SrAl2SnO6 (space group P4/mmm) | r2SCAN (remark: doubtful) | N(E) within ~0.2 eV of EF 0.121 states/eV per atom
HfWSe₅ (space group I4mm), at 3 GPa | r2SCAN | N(E) within ~0.2 eV of EF 0.511 states/eV per atom
Pt3PdSi4 (space group Pm), +3.6% biaxial strain in the (100) plane | LDA | N(E) within ~0.2 eV of EF 0.291 states/eV per atom
AlTaC₂ (space group P4/mmm) | r2SCAN+rVV10 | N(E) within ~0.2 eV of EF 0.190 states/eV per atom | average Fermi velocity 5.229 10⁵ m/s
Zr3Se (space group P6322) | AM05 | N(E) within ~0.2 eV of EF 0.683 states/eV per atom
VSnS₄ (space group P3̄m1) | LDA (remark: doubtful) | N(E) within ~0.2 eV of EF 0.338 states/eV per atom | spin polarization near the Fermi level 66.64 %
MgZrSb₂ (space group R3̄m), keeping the MgZrBi₂ lattice | PBEsol | N(E) within ~0.2 eV of EF 0.371 states/eV per atom | average Fermi velocity 5.206 10⁵ m/s
KCuVN₂ (space group P4̄m2) | PBEsol | N(E) within ~0.2 eV of EF 0.398 states/eV per atom | spin polarization near the Fermi level 37.87 % | maximum atom-resolved spin moment 0.812 μB